Calculated properties

* γ-InSe (R3m) with 2 at.% of the Se sublattice occupied by Br (3.4×10^20 cm^-3), bulk layered crystal, periodic array of neutral dopants, site beside 3 In (in its layer's upper half, along z), at the undoped r2SCAN+rVV10 lattice, site symmetry 3m, no spin-orbit coupling: LAK on r2SCAN+rVV10 geometries (remark: the same calculation in HSE06 missed its lab check; another form is close in energy, and other methods may prefer it; the sampled k-points may miss some valleys) optical effective mass of the electrons 0.332 m_e, unscreened plasma energy 1.19 eV
* Se-doped 3C-SiC (F-43m) with 3.12% of the Si sites substituted (1.5×10²¹ cm⁻³), periodic array of neutral dopants, at the undoped r2SCAN lattice, site symmetry -43m, no spin-orbit coupling: LAK on r2SCAN geometries (remark: the same calculation in HSE06 missed its lab check; another form is close in energy, and other methods may prefer it; the mass is rough, as the band is strongly mixed) optical effective mass of the electrons 0.552 m_e, unscreened plasma energy 2.75 eV
* ZnTe (F-43m) with Br replacing 3.12% of the Te atoms (5.6×10²⁰ cm⁻³), periodic array of neutral dopants, at the undoped r2SCAN+rVV10 lattice, no spin-orbit coupling: HSE06 on r2SCAN geometries (remark: this method missed its lab check; the sampled k-points may miss some valleys) optical effective mass of the electrons 0.250 m_e, unscreened plasma energy 1.75 eV
* MgZnO2 (Pmc21) with Si on 12.5% of the Mg sites (2.6×10²¹ cm⁻³), ordered alloy, periodic array of neutral dopants, at the undoped r2SCAN lattice, no spin-orbit coupling: LAK on r2SCAN geometries (remark: the same calculation in HSE06 missed its lab check) optical effective mass of the electrons 0.866 m_e, unscreened plasma energy 2.90 eV